{"formula": "tetragonal lead hafnium titanium oxide Pb2HfTiO6", "sg": "P4mm, #99", "case": "+1.5% biaxial strain in the (001) plane", "xc": "LDA", "E(ε) − E(0) [meV per atom]": 4.860, "average in-plane stress (tensile positive) [GPa]": 4.247}
{"formula": "monoclinic Al3P2As", "sg": "Cm, #8", "case": "on the lattice of Ga3P2As", "xc": "LDA", "electron band mass [m0]": 0.31}
{"formula": "orthorhombic intermetallic AuCuSn2", "sg": "Imm2, #44", "case": "-1% uniaxial strain along [010]", "xc": "MACE-MPA-0 (machine-learned potential)", "E(ε) − E(0) [meV per atom]": 0.660, "uniaxial normal stress (compression negative) [GPa]": -0.991}
{"formula": "LiInSe2", "sg": "Pna21", "xc": "LDA", "enthalpy of formation [eV/atom]": -0.87}
{"formula": "orthorhombic lead chromium oxide Pb3Cr2O7", "sg": "Cmc21, #36", "xc": "r²SCAN", "maximum local spin moment [μB]": 2.810}
{"formula": "tetragonal intermetallic Fe7Co4Ni3", "sg": "P4/mmm, #123", "xc": "PBE", "a-axis lattice constant [Å]": 2.697, "c-axis lattice parameter [Å]": 22.16, "mass density [g cm⁻³]": 8.269, "mean NN distance [Å]": 2.470}
{"formula": "orthorhombic titanium molybdenum platinum telluride TiMo2PtTe8", "sg": "Pmm2, #25", "xc": "rev-vdW-DF2", "mass density [g cm⁻³]": 7.809, "mean NN distance [Å]": 2.736, "a-axis lattice constant [Å]": 3.616, "b [Å]": 13.93, "c-axis lattice parameter [Å]": 6.147, "mean bond length between the Pt site and its 6 nearest neighbours [Å]": 2.750}
{"formula": "AlGa3Sb4", "sg": "P3m1", "case": "at 4 GPa", "xc": "SevenNet-0 (machine-learned potential)", "cell volume per atom [Å³ per atom]": 27.9}
{"formula": "In8Te2Se5S", "case": "2D form, -3% uniaxial strain in its plane, at right angles to a shortest lattice vector", "xc": "PBE+D3(BJ)", "E_vac − E_VBM [eV]": 5.84}
{"formula": "HfTi2NbN4", "sg": "P2/m", "case": "at 16 GPa", "xc": "PBEsol", "theoretical energy band gap [eV]": 0.00}
{"formula": "In5GaN6", "sg": "Pmm2", "case": "+4.5% biaxial strain in the (001) plane, other dimensions held", "xc": "PBE", "E(ε) − E(0) [meV per atom]": 47.84, "average in-plane stress (tensile positive) [GPa]": 10.09}
{"formula": "monoclinic SnGe2SiO8", "sg": "Pm, #6", "xc": "MACE-MPA-0 (machine-learned potential)", "cell volume per atom [Å³ per atom]": 10.0}
{"formula": "tetragonal GeSi3", "sg": "P-4m2, #115", "xc": "GFN1-xTB (tight binding)", "cell volume per atom [Å³ per atom]": 22.6}
{"formula": "GdY2N3", "sg": "P-3m1", "xc": "PBEsol", "C44 [GPa]": 123.8, "maximum local spin moment [μB]": 6.787, "ν_VRH": 0.206, "longitudinal sound velocity vl (polycrystalline) [km s⁻¹]": 6.785, "polycrystalline transverse sound velocity [km s⁻¹]": 4.128, "Debye temperature (elastic) [K]": 556.6}
{"formula": "Re6SnGeC2", "sg": "P4/mmm", "xc": "RPBE", "theoretical energy band gap [eV]": 0.00}
{"formula": "trigonal Ge7Si", "sg": "P3m1, #156", "case": "+3% biaxial strain in the (0001) plane, other dimensions held", "xc": "PBE", "E(ε) − E(0) [meV per atom]": 18.73, "average in-plane stress (tensile positive) [GPa]": 4.015}
{"formula": "tetragonal Mg3Na2P2S", "sg": "P4/mmm, #123", "case": "-2.4% biaxial strain in the (001) plane", "xc": "PBEsol", "strain perpendicular to the (001) plane [%]": 0.969}
{"formula": "KScHf2O6", "sg": "Pmm2", "xc": "mBJ", "theoretical energy band gap [eV]": 4.74}
{"formula": "La3Mn3Al2C2", "sg": "P-4m2", "xc": "r²SCAN", "D(E) averaged from about 0.2 eV below to about 0.2 eV above EF [states/eV per atom]": 0.619, "spin polarisation in the vicinity of the Fermi level [%]": -14.21, "maximum local spin moment [μB]": 3.868}
{"formula": "cubic intermetallic Ac2ZnSn", "sg": "Fm-3m, #225", "case": "-1% biaxial strain in the (001) plane", "xc": "PBEsol", "cell volume per atom [Å³ per atom]": 30.6}
{"formula": "wurtzite aluminum phosphide", "xc": "PBE", "cell volume per atom [Å³ per atom]": 20.9}
{"formula": "monoclinic lead cadmium telluride Pb5CdTe6", "sg": "C2/m, #12", "case": "+4.5% uniaxial strain along [010]", "xc": "HSEsol", "theoretical minimum direct energy gap [eV]": 1.255}
{"formula": "rhombohedral SnSiC2", "sg": "R3m, #160", "case": "on the lattice of PbSiC2", "xc": "PBE0@PBE", "theoretical minimum direct energy gap [eV]": 3.376}
{"formula": "monoclinic TaNSe", "sg": "C2/m, #12", "xc": "PBEsol", "remark": "doubtful: the gap is so narrow that the bands may be inverted", "hole eff. mass (directional harmonic avg.) [m0]": 0.772}